At the r2SCAN meta-GGA level, Zr2PdSb3 (P-4m2) shows a magnitude of the Pd quadrupole coupling constant of 156 MHz and a highest zero-field quadrupole resonance frequency of the Pd nuclei of 46.7 MHz. According to r2SCAN meta-GGA, the Hf-Pd-Ga compound Hf₂PdGa (Amm2) has a magnitude of the Ga quadrupole coupling constant of 32.4 MHz and a highest zero-field quadrupole resonance frequency of the Ga nuclei of 16.2 MHz. According to r2SCAN meta-GGA, lanthanum tantalum rhodium arsenide (La₂TaRh₃As₄) (P4̄m2) has a magnitude of the Ta quadrupole coupling constant of 475 MHz and a highest zero-field quadrupole resonance frequency of the Ta nuclei of 102 MHz. At the r2SCAN+rVV10 level, C22H18Br2N2O8 (C2/m) shows a magnitude of the Br quadrupole coupling constant of 555 MHz and a highest zero-field quadrupole resonance frequency of the Br nuclei of 278 MHz. At the r2SCAN+U level, gallium chromium oxide (GaCr₂O₆) (P4₂/mnm) shows a magnitude of the Cr quadrupole coupling constant of 19.5 MHz and a highest zero-field quadrupole resonance frequency of the Cr nuclei of 10.4 MHz. At the r2SCAN meta-GGA level, Y4SnGe2 (I-42d) shows a magnitude of the Ge quadrupole coupling constant of 31.6 MHz and a highest zero-field quadrupole resonance frequency of the Ge nuclei of 5.17 MHz. At the r2SCAN meta-GGA level, MgTi2O5 (Cmcm) shows a magnitude of the Ti quadrupole coupling constant of 11.3 MHz and a highest zero-field quadrupole resonance frequency of the Ti nuclei of 2.29 MHz. According to r2SCAN meta-GGA, the La-Ni-Cu-Al compound LaNiCuAl₅ (Imm2) has a magnitude of the Ni quadrupole coupling constant of 7.74 MHz, a highest zero-field quadrupole resonance frequency of the Ni nuclei of 4.22 MHz, a V_zz(Cu) of 1.16 ×10²¹ V/m², an asymmetry parameter of the electric field gradient at Cu of 0.30, a magnitude of the Cu quadrupole coupling constant of 6.18 MHz and a highest zero-field quadrupole resonance frequency of the Cu nuclei of 3.13 MHz. According to r2SCAN meta-GGA, the Ca-Ir-Zn-Ga compound Ca₂Ir₄ZnGa₃ (P4̄m2) has a magnitude of the Zn quadrupole coupling constant of 0.406 MHz and a highest zero-field quadrupole resonance frequency of the Zn nuclei of 0.122 MHz. According to r2SCAN meta-GGA, the Ti-Nb-Mo compound Ti₂Nb₅Mo (I4/mmm) has a magnitude of the Mo quadrupole coupling constant of 0.654 MHz and a highest zero-field quadrupole resonance frequency of the Mo nuclei of 0.196 MHz. At the r2SCAN meta-GGA level, Tb2InGe2 (P4/mbm) shows a magnitude of the Ge quadrupole coupling constant of 54.1 MHz and a highest zero-field quadrupole resonance frequency of the Ge nuclei of 9.00 MHz. According to r2SCAN meta-GGA, barium magnesium zinc germanide (Ba₂MgZn₃Ge₄) (P4̄m2) has a magnitude of the Mg quadrupole coupling constant of 3.18 MHz and a highest zero-field quadrupole resonance frequency of the Mg nuclei of 0.954 MHz.